Simulation summary

Q: What does HSE06 ΔSCF on r²SCAN geometries give for a H–Sn defect pair (H_i–Sn_Hf) in monoclinic HfO2 (charge +1, atom: O with 1 H at 0.98 Å, 1 Sn at 2.17 Å and 2 Hf at 2.20 to 2.27 Å, 1.0 Å from the defect) (remark: such values missed their lab check)?
A: The O 1s BE shift referenced to the same crystallographic site in the pristine host is 2.66 eV and the O 1s core-level shift with respect to the site-averaged pristine bulk value is 2.41 eV.

Task: estimate the PBEsol ΔSCF on r²SCAN geometries result for interstitial H next to interstitial O in InGaZnO4 (P2/m) (Ga and Zn ordered in rows, charge +1, on the O site with 1 Ga at 1.94 Å and 3 In at 2.21 to 2.23 Å, atom: O with 1 H at 0.99 Å, 2 Ga at 2.00 to 2.02 Å, 1 Zn at 2.16 Å and 1 O at 2.57 Å, 1.0 Å from the defect) (remark: such values missed their lab check).
Answer: O 1s BE shift referenced to the same crystallographic site in the pristine host 2.06 eV and O 1s core-level shift with respect to the site-averaged pristine bulk value 2.33 eV

Task: estimate the LAK ΔSCF on r²SCAN geometries result for an O atom (bonded to 2 Ta at 1.92 to 2.08 Å and 1 Ti at 2.59 Å; 2.4 Å into the amorphous Ta2O5 from the electrode's outer plane) in a stack of TiN(001)–amorphous Ta2O5–TiN(001) junction with O added at an areal density of 5.2 nm⁻² (remark: atoms' shifts narrowly missed their lab check; one small model of the interface; the shift's zero is unsure by a few tenths of an eV).
Answer: EB − ⟨EB⟩ for O 1s (average taken in amorphous Ta2O5, 3–5.5 Å from the metal) 0.19 eV

Q: What does HSE06 ΔSCF give for an O atom (bonded to 2 Hf at 2.05 to 2.13 Å and 1 Zr at 2.13 Å; 2.7 Å from the defect's centre; 5.6 Å into the orthorhombic Hf0.5Zr0.5O2 from the interface) at an O vacancy (charge 0; 3.0 Å into the orthorhombic Hf0.5Zr0.5O2 from the interface) in a stack of o-phase Hf0.5Zr0.5O2(100) on an amorphous SiO2 layer (remark: atoms' shifts narrowly missed their lab check; one small model of the interface; the alloy is an ordered stand-in)?
A: The O 1s core-level shift relative to the same atom in the defect-free structure is -0.02 eV.

Q: What does PBEsol ΔSCF on HSE06 geometries give for an O atom (bonded to 4 Al at 1.77 to 2.28 Å; 4.8 Å into the amorphous Al2O3 from the interface) in a stack of overlayer of Al2O3 on (001)-oriented InP terminated by indium atoms (remark: atoms' shifts narrowly missed their lab check; one small model of the interface)?
A: The oxygen 1s binding energy minus its average over the interior of the amorphous Al2O3 layer is -0.32 eV, the ΔEB(O 1s, initial state) relative to the amorphous Al2O3 interior mean is -0.25 eV and the O 1s binding-energy shift due to final-state effects (reference: average line inside the amorphous Al2O3 film) is -0.07 eV.

Q: What does LAK ΔSCF on r²SCAN geometries give for an O atom (neighbours Ga at 1.83 Å (which has 4 O), Zn at 1.94 Å (4 O), In at 2.10 Å (5 O); 3.05 Å from the defect) at an O vacancy (charge +2; the missing O was bonded to 1 In, 2 Ga and 1 Zn; nearest metals Ga at 2.1 Å, Ga at 2.2 Å, In at 2.7 Å, Ga at 3.0 Å and Zn at 3.1 Å) in amorphous In-Ga-Zn-O (In:Ga:Zn = 2:1:1) (remark: not checked against measurements; a learned potential made the glass; includes a lasting rearrangement of the glass; without the cell's charged background, about 0.2 eV higher per unit of positive charge)?
A: The core-electron binding energy shift ΔCEBE of O 1s from the O mean in the defect-free film is 0.34 eV.

Q: What does r²SCAN ΔSCF on HSE06 geometries give for an O atom (bonded to 2 Si at 1.62 to 1.64 Å with an angle of 131°; 3.9 Å from the defect's centre; 1.7 Å into the Si from the interface) at a regular Si-Si bond with added H (charge 0; spin moment 1 μB; 0.5 Å into the Si from the interface) in a stack of SiO2-covered Si(001) (model #3) (remark: atoms' shifts narrowly missed their lab check; one small model of the interface; the mean of any spin-split line; the passivant doesn't stay bonded at the defect; the named bond stays whole, and another breaks; includes this model's interface dipole)?
A: The O 1s binding energy shift relative to the average inside the defect-free amorphous SiO2 is -1.58 eV.

Task: estimate the HSE06 ΔSCF on r²SCAN geometries result for C at the Si position (CSi) in low quartz (SiO2) (charge 0, atom: O with 1 C at 1.40 Å and 1 Si at 1.64 Å, 1.4 Å from the defect) (remark: such values missed their lab check).
Answer: ΔBE(O 1s) vs. defect-free bulk 0.40 eV

Task: estimate the r²SCAN ΔSCF result for a H–In defect pair (H_i–In_Sn) in tetragonal rutile SnO2 (charge 0, atom: O with 1 H at 0.98 Å, 2 Sn at 2.15 to 2.17 Å and 1 In at 2.29 Å, 1.0 Å from the defect) (remark: such values missed their lab check).
Answer: ΔBE(O 1s) vs. defect-free bulk 1.99 eV, initial-state contribution to the O 1s core-level shift relative to the perfect crystal 1.47 eV and screening contribution to the O 1s binding-energy shift with respect to the pristine crystal 0.52 eV

Task: estimate the HSE06 ΔSCF on r²SCAN geometries result for an O atom (neighbours In at 2.14 Å (which has 6 O), In at 2.21 Å (5 O), In at 2.27 Å (5 O), In at 2.36 Å (5 O); 1.92 Å from the defect) at an O vacancy (charge +2; the missing O was bonded to 2 In and 1 Zn; nearest metals In at 1.9 Å, Zn at 2.0 Å, In at 2.2 Å, In at 3.0 Å and In at 3.2 Å) in non-crystalline In-Zn oxide of metal composition In:Zn = 5:1 (remark: not checked against measurements; a learned potential made the glass; the structure isn't a minimum in HSE06; without the cell's charged background, about 0.2 eV higher per unit of positive charge).
Answer: core-electron binding energy shift ΔCEBE of O 1s from the O mean in the defect-free film 0.40 eV

Task: estimate the LAK ΔSCF on r²SCAN geometries result for an O atom (of a hydroxyl; neighbours In at 2.23 Å (which has 5 O), In at 2.26 Å (6 O), In at 2.31 Å (5 O); H at 0.995 Å; 1.0 Å from the defect) at interstitial H (charge +1; as a hydroxyl; nearest metals In at 2.6 Å, In at 2.6 Å, In at 2.7 Å, Ga at 2.8 Å and In at 3.0 Å) in amorphous In-Ga-Zn-O (In:Ga:Zn = 4:2:3) (remark: a learned potential made the glass; without the cell's charged background, about 0.2 eV higher per unit of positive charge).
Answer: core-electron binding energy shift ΔCEBE of O 1s from the O mean in the defect-free film 1.57 eV

Q: What does r²SCAN ΔSCF give for an O atom (of a hydroxyl; neighbours Ga at 1.88 Å (which has 4 O), Zn at 1.98 Å (4 O), Zn at 2.24 Å (5 O); H at 1.003 Å; 1.0 Å from the defect) at interstitial H (charge +1; as a hydroxyl; nearest metals Ga at 2.4 Å, Zn at 2.5 Å, Zn at 2.5 Å, Zn at 2.6 Å and Zn at 2.8 Å) in non-crystalline Ga-Zn oxide of metal composition Ga:Zn = 1:2 (remark: a learned potential made the glass; includes a lasting rearrangement of the glass; without the cell's charged background, about 0.2 eV higher per unit of positive charge)?
A: The core-electron binding energy shift ΔCEBE of O 1s from the O mean in the defect-free film is 1.90 eV.